First-principles data

Within r²SCAN, Ga1 Mn6 Sn5 Zr1 in P-6m2, no. 187 is found to have a density of 7.63 g/cm³, an energy above competing phases of 18 meV/atom, a cohesive energy of 3.56 eV/atom and a states at Fermi level of 0.57 per eV per atom.